Simulation summary

Q: What does HSE06 give for the Be_Al-Ge_Al associate in AlN (aluminum nitride) (charge -1, spin 1/2, about Cs symmetry, nucleus: Al with 4 N at 1.89 to 1.90 Å, 5.19 Å from the atom with the most spin, mean of 2 alike) (remark: this charge is never the stable one; rough, as it's sensitive to the k-mesh; the isotropic part lacks core polarization)?
A: The principal ²⁷Al hyperfine coupling of smallest magnitude is 19.7 MHz, the intermediate-magnitude principal value of the ²⁷Al hyperfine tensor is 19.8 MHz and the principal ²⁷Al hyperfine coupling of largest magnitude is 21.2 MHz.